Calculated properties

Compound	Space group	Functional	Volume per atom [A^3/atom]
LaMgPd	P6̄2m, no. 189	DFT-r2SCAN	24